First-principles data

dissociation of an isolated AlH3(NH3) molecule into AlH2(NH3) and H⁻ upon capture of a free electron
functional: PBE0-D3(BJ)//ωB97X-D3(BJ)
remark: not checked against measurements
thermochemical threshold Eth(0 K): 2.94 eV

a-InGaZnO4 (cooling rate 3 K/ps), Zn atom (bonded to 4 O and 1 H; to 4 O without the defect; 1.97 Å from the defect) at interstitial H (charge -1; as H on metal; nearest metals Zn at 1.8 Å, Zn at 2.0 Å, Ga at 2.0 Å, Ga at 2.8 Å and Zn at 3.1 Å)
functional: HSE06 on r2SCAN geometries
remark: such values missed their lab check; a learned potential made the glass; usually not the lowest form at this charge; the sign means little, as η is near 1
QCC C_Q for Zn-67: 21.2 MHz

the reaction H2* → 2 H* on Ir(111) precovered with 3.1 acac per nm², 1.61 nm² cell, acac: acetylacetonate
functional: optB88-vdW//rev-vdW-DF2
remark: the same calculation in rev-vdW-DF2 missed its lab check on clean surfaces' barriers; an adsorbed state may be short-lived; only a state on top of the layer, and a chemisorbed one may have been missed; it may split as it lands; the layer has a lower arrangement that the search missed; the search may have missed a lower arrangement of the layer; no saddle, as the path falls straight to the products
barrier along the proposed path, relative to the adsorbed reactant: 0.03 eV

CNH2 on the Ru/Si-terminated CsCl-type RuSi(110) surface
functional: RPBE//rev-vdW-DF2
remark: the same calculation in rev-vdW-DF2 missed its lab check
formation energy w.r.t. CH4(g) + NH3(g) + H2(g): 2.37 eV

amorphous HfO2 with 6.7 OH/nm², reaction Hf(OtBu)4 → Hf(OtBu)3* + OtBu* (Hf(OtBu)4 = tetrakis(tert-butoxo)hafnium), 2.39 nm² cell
functional: ωB97M-V//r2SCAN+rVV10
remark: not checked against measurements; one patch of a glass that a learned potential made
ΔEr for forming the adsorbed products from the non-interacting reactants, with the surface annealed: -2.18 eV

CH3N(CH2)CCHN(CH2)CH2 adsorbate on Ni-terminated δ-Ni2Si(100) (lattice axes b < a < c)
functional: optB88-vdW//rev-vdW-DF2
remark: the same calculation in rev-vdW-DF2 missed its lab check
formation energy w.r.t. CH4(g) + NH3(g) + H2(g): 6.88 eV

amorphous silicon oxycarbide with 9% C and no H (modelled as Si42C10O64), reaction Si-C + HF → Si-F + H-C of one molecule with one Si-C bond, at one 1.97 Å bond picked for a low transition state, with the attacked Si bonded to 2 O and 2 C, and the leaving C to 4 Si at angles of 84°, 104° and 129° to the bond
functional: transition-state theory on r2SCAN+rVV10
remark: not checked against measurements; the glass is a bond-switching model; may be several orders of magnitude too high; no tunnelling or back reaction
decadic logarithm of the rate coefficient in s⁻¹ for a molecule in the site neighbouring the bond at 25 °C: -7.9
decadic logarithm of the rate in s⁻¹, normalised per bond, with the dissolved molecules in equilibrium with 1 bar of gas at 25 °C: -7.9

cyclo[C(CCH3)CCHCHCH]_ads → cyclo[C(CCH2)CCHCHCH]_ads + H_ads at the Ni/Si-terminated NiSi(111) surface
functional: harmonic transition-state theory on optB88-vdW//rev-vdW-DF2
remark: the same calculation in rev-vdW-DF2 missed its lab check on barriers
lg(k_fwd/s⁻¹) at 200 °C: 2.7
lg(k_fwd/s⁻¹) at 300 °C: 4.3
lg(k_fwd/s⁻¹) at 400 °C: 5.5
common logarithm of the rate constant of the back reaction in s⁻¹ per site, at 300 °C and unit coverages: 3.5

amorphous fluorinated silicon oxide (SiOF) with 7 at.% fluorine (simulation cell Si36F8O68), one Kr atom
functional: transition-state theory on PBE0-D3(BJ) on r2SCAN+rVV10 geometries
remark: not checked against measurements; the glass is a bond-switching model; may hold only below about 10^5 Pa; uncertain by an order of magnitude or more; a real film may be far more permeable
base-10 logarithm of the dilute-gas permeability P in mol/(m s Pa) at 25 °C, median across 5 cells: -31.8

Si(100)(2×1) with H–Si–Si–H dimers after replacement of H by F to a coverage of 6.8 × 10¹⁴ atoms/cm², recoil ejection of SiF from the surface, kick along the outward normal to the group SiF as a whole, which has 3 Si-Si bonds to the surface and whose Si lies 1.51 Å below the highest atom, 1.18 nm² cell at 0 K, one trajectory after a recoil of 8.461 eV
functional: r2SCAN molecular dynamics
magnetization integrated over the atomic spheres of the SiF at 103.52 fs: 0.00 μ_B
magnetization integrated over the atomic spheres of the SiF at 129.67 fs: 0.19 μ_B

amorphous In-Ga-Zn oxide (In:Ga:Zn = 3:1:2), O atom (bonded to 1 In, 1 Ga and 1 Zn; to 1 In, 2 Ga and 1 Zn without the defect; 2.74 Å from the defect) at an O vacancy (charge +2; the missing O was bonded to 2 In and 1 Zn; nearest metals Zn at 2.0 Å, In at 2.3 Å, In at 2.6 Å, Ga at 3.2 Å and Zn at 3.3 Å)
functional: r²SCAN
remark: not checked against measurements; a learned potential made the glass; without the cell's charged background, about 0.2 eV higher per unit of positive charge; with the core hole its sign may differ
initial-state O 1s core-level binding energy shift relative to the O average in the defect-free film: 0.52 eV
O 1s BE shift (initial state only, same atom, defective minus pristine): 0.11 eV

a-In-Zn-O (cation ratio In:Zn = 1:3), defect-free, quenched sample 3
functional: HSE06 ΔSCF on r2SCAN geometries
remark: such values missed their lab check; a learned potential made the glass
shift in mean XPS binding energy difference (O 1s − In 3d), referenced to crystalline In2O3: -0.03 eV
shift in mean XPS binding energy difference (O 1s − Zn 2p), referenced to crystalline ZnO: -0.44 eV

gas-phase dissociation AlCl2(OSiMe3) → AlCl2 + OSiMe3
functional: PBE0-D3(BJ)//ωB97X-D3(BJ)
remark: not checked against measurements
BDE(0 K): 5.44 eV

SiHCH3(a) → SiCH3(a) + H(a) on the Cu(111) facet
functional: RPBE//rev-vdW-DF2
activation barrier relative to the adsorbed reactant: 0.21 eV

lanthanum-doped tetragonal ZrO2 (space group P42/nmc) with La on 12.5% of its cation sites and compensating vacancies on 3.12% of its O sites, stress-free, one quasi-random Zr28La4O62 cell
functional: r2SCAN+rVV10
remark: not checked against measurements
pseudocubic lattice parameter, shortest axis: 5.157 Å
median of the three pseudocubic lattice parameters: 5.161 Å
largest pseudocubic lattice parameter: 5.216 Å

initially clean Rh(100) after adsorption of 13.9 O atoms per nm², reaction 1/2 O2(g) → O(surface), 1.15 nm² cell
functional: rev-vdW-DF2//r2SCAN+rVV10
remark: r2SCAN+rVV10 missed its lab check; a rebuilt layer, which a real surface needn't reach
integral reaction energy at this coverage, averaged from zero coverage: -1.67 eV
average reaction energy from 10.5 per nm² to this coverage: -1.23 eV